Calculated properties

Formula & Case & Theory & Remark & Singlet–triplet electronic energy gap (E$_S$ − E$_T$) [eV] \\
\hline
gaseous Ru(CO) & name: carbonylruthenium & ωB97M-V//ωB97X-D3(BJ) & the singlet is spin-contaminated, so the true gap is probably about twice this & 0.30 \\
gaseous WCl5(OMe2)⁻ & triplet, anion of: pentachloro(dimethyl ether)tungsten & PBE0-D3(BJ)//ωB97X-D3(BJ) & the singlet is spin-contaminated, so the true gap is probably about twice this & 0.34 \\
gaseous As(CF3) & name: (trifluoromethyl)arsenic & r²SCAN-D4//ωB97X-D3(BJ) & the singlet is spin-contaminated, so the true gap is probably about twice this & 0.31 \\
gaseous TiMe2 & name: dimethyltitanium & PBE0-D3(BJ)//ωB97X-D3(BJ) & the singlet is spin-contaminated, so the true gap is probably about twice this & 0.36 \\
gaseous TeO & name: tellurium monoxide & ωB97M-V//ωB97X-D3(BJ) & the singlet is spin-contaminated, so the true gap is probably about twice this & 0.28 \\
gaseous MoMe5⁻ & triplet, anion of: pentamethylmolybdenum & r²SCAN-D4//ωB97X-D3(BJ) & the singlet is spin-contaminated, so the true gap is probably about twice this & 0.46 \\
gaseous OsH2 & name: osmium dihydride & r²SCAN-D4//ωB97X-D3(BJ) & the singlet is spin-contaminated, so the true gap is probably about twice this & 0.31 \\
gaseous Re(OH)2⁺ & triplet, cation of: dihydroxorhenium & r²SCAN-D4//ωB97X-D3(BJ) & the singlet is spin-contaminated, so the true gap is probably about twice this; a ground state's spin is unsure & 0.16 \\